## monoclinic HfO2, pair made of substitutional aluminum on the hafnium site and substitutional lutetium on the hafnium site
DFT (r2SCAN) results
remark: the host may rearrange around Al_Hf–Lu_Hf(+1); a lower state of Al_Hf–Lu_Hf(+1) may be missing; the host may rearrange around Al_Hf–Lu_Hf(0)
transition level ε(0/+1) measured from the VBM: 0.31 eV

## C7H7LiO4 (No. 14), hydrogen-site vacancy, site 4e at 0.29 0.58 0.42
hybrid DFT (HSE06) results
transition level ε(-1/0) measured from the VBM: 1.77 eV
transition level ε(-1/0) measured down from the CBM: 2.49 eV

## β-Ga2Se3 (Cc), Mg on Ga's site, site 4a at 0 0.09 0
r2SCAN with HSE06 band edges results
remark: further charges may be stable
emission bandwidth at 300 K for electron capture by a center of charge 0: 0.30 eV

## ordered CuBSe0.5S1.5 (No. 5), selenium-site vacancy
DD-RSH-CAM results
transition level ε(0/+2) measured from the VBM: 1.01 eV
transition level ε(0/+2) measured down from the CBM: 1.88 eV
transition level ε(-1/0) measured from the VBM: 1.51 eV
transition level ε(-1/0) measured down from the CBM: 1.38 eV
transition level ε(-2/-1) measured from the VBM: 2.29 eV
transition level ε(-2/-1) measured down from the CBM: 0.60 eV

## Pb0.636Zn0.364S (No. 225), random solid solution
r2SCAN+rVV10 results
remark: The cell didn't keep the structure that is given, since its atoms moved up to 1.4 Å from their sites, so its values are those of a distorted form
average volume per atom: 24.0 A^3/atom

## Y2OS2 (No. 14), sulfur self-interstitial, in the growth that favours it most
r2SCAN with HSE06 band edges results
remark: further charges may be stable
defect formation energy at mid-gap: 1.45 eV

## Pd5Ba2Ge4 (No. 64), (021) surface plane, Pd termination above 4 Ge
DFT (r2SCAN) results
WF: 3.80 eV

## In3AgP2Te2 (No. 115), substitutional nitrogen on the tellurium site
r2SCAN+rVV10 with HSE06 band edges results
remark: further charges may be stable
transition level ε(-1/0) measured from the VBM: 0.35 eV
transition level ε(-1/0) measured down from the CBM: 0.37 eV

## AgOF (No. 2), (010) surface plane, F termination above Ag, from the bulk band edges
hybrid DFT (HSE06) results
electron affinity χ: 4.74 eV

## Sr2CoF6 (P21/c), (100) surface, ending in F over Sr, F and F
r2SCAN+U results
sphere-integrated magnetic moment of the topmost cobalt atoms: 2.60 Bohr magnetons

## Ba2TmNbO6 (Fm-3m), O vacancy
r2SCAN with HSE06 band edges results
remark: further charges may be stable
unpaired-spin count for q = +2: 0.00
unpaired-spin count for q = +1: 1
unpaired-spin count for q = 0: 0.00

## Sb8Te9 (No. 166), Mo at infinite dilution
r2SCAN+rVV10 results
remark: it replaces Sb
enthalpy of dissolution per solute atom at saturation: 0.86 eV
misfit volume ΔV: -9.5 Å³ per solute atom
impurity magnetic moment: 2.1 Bohr magnetons

## ordered Ga0.5Al0.5N (No. 156), nitrogen self-interstitial
r2SCAN with HSE06 band edges results
unpaired-spin count for q = +2: 1
unpaired-spin count for q = +1: 2
unpaired-spin count for q = 0: 1
unpaired-spin count for q = -1: 0.00

## perovskite CrScO3, (121) surface plane, O termination above 2 O, O, O, Sc and Sc, from the bulk band edges
hybrid DFT (HSE06) results
ionisation energy: 7.11 eV

## CdCu4Yb (No. 216), (111) surface plane, Cd termination above Cu and, on the other side, 3 Cu termination above Yb
DFT (r2SCAN) results
mean surface energy γ: 1.42 J/m2
average isotropic surface stress (positive = tensile): 0.4 N/m

## α-Sr2CuB2O6, (001) surface plane, 2 O termination above SrB
DFT (r2SCAN) results
surface energy γ: 0.79 J/m2

## Ag2ZrSe2O6F2 (No. 64), substitutional thulium on the silver site, site 8d at 0.22 0 0
DD-RSH-CAM results
remark: further charges may be stable; 4f levels left out
transition level ε(0/+2) measured from the VBM: 3.75 eV
transition level ε(0/+2) measured down from the CBM: 1.79 eV

## SnLi2Se3 (No. 9), substitutional antimony on the tin site
r2SCAN+rVV10 with HSE06 band edges results
transition level ε(0/+1) measured from the VBM: 1.06 eV
transition level ε(0/+1) measured down from the CBM: 1.14 eV
transition level ε(-1/0) measured from the VBM: 1.57 eV
transition level ε(-1/0) measured down from the CBM: 0.64 eV

## TlTeF5 (No. 62)
r2SCAN+rVV10 results
hull distance: 0.0 meV/atom
energy of cohesion: 3.58 eV per atom
density ρ: 6.08 g/cm³
formation energy per atom including spin-orbit coupling: -2.208 eV per atom

## double perovskite NbInBa2O6, (100) surface plane, O termination above 2 Ba, from the bulk band edges
hybrid DFT (HSE06) results
ionisation energy: 4.89 eV

## Cs3IO5 (No. 63), electron self-trapping
DFT (r2SCAN) results
self-trapping energy E_ST: 1.52 eV
level depth from the CBM (E_CBM − E): 3.02 eV
lattice deformation energy: 1.50 eV
hopping activation energy E_a: 0.70 eV

## tetragonal Cu2S, substitutional zinc on the copper site
DD-RSH-CAM results
transition level ε(0/+1) measured from the VBM: 1.75 eV
transition level ε(0/+1) measured down from the CBM: 0.02 eV

## B19 PtV (No. 51), (101) surface plane, V termination above Pt
DFT (r2SCAN) results
azimuthally averaged tensile surface stress: 0.3 N/m

## CdSiAsP (I212121), P vacancy
hybrid DFT (HSE06) results
remark: further charges may be stable
transition level ε(-2/-1) measured from the VBM: 1.63 eV
transition level ε(-2/-1) measured down from the CBM: 0.22 eV

## Te2SO7 (No. 31), substitutional terbium on the tellurium site
r2SCAN+rVV10 with HSE06 band edges results
remark: The perfect crystal gains by a distortion that a defect or a carrier set off in another calculation, so it is probably unstable at 0 K, and these numbers are for the undistorted form; 4f levels left out
transition level ε(-1/+1) measured from the VBM: 0.92 eV
transition level ε(-1/+1) measured down from the CBM: 3.53 eV

## TaW (Cmmm), (110) surface, ending in half a plane of W over Ta
DFT (r2SCAN) results
surface energy γ: 3.35 J/m2

## C7H7Ag2BrO8S (No. 2)
r2SCAN+rVV10 results
exfoliation energy of the unrelaxed monolayer: 42.4 meV/Å^2
interlayer distance in the bulk crystal: 7.11 Å
shortest interlayer contact: 1.69 Å

## AlYBa2Se5 (No. 2), substitutional potassium on the barium site, site 2i at 0.13 0.48 0.29
r2SCAN+rVV10 with HSE06 band edges results
remark: further charges may be stable
transition level ε(-1/0) measured from the VBM: 0.42 eV
transition level ε(-1/0) measured down from the CBM: 2.11 eV

## V4O7 (No. 2)
r2SCAN+U results
hull distance: 0.0 meV/atom
density ρ: 4.69 g/cm³

## Ni5Ge3 (No. 15), neutral nickel-site vacancy, site 8f at 0.17 0.41 0.59, Ni-rich
DFT (r2SCAN) results
formation energy before geometry optimization: 0.67 eV
net magnetic moment change Δμ: 0.0 Bohr magnetons

## Sb2S3 (No. 12), electron self-trapping
r2SCAN+rVV10 results
remark: no self-trapped carrier was found
self-trapping energy E_ST: 0.00 eV

## orthorhombic NiMnGe, (100) surface plane, Mn termination above Ni
DFT (r2SCAN) results
WF: 4.07 eV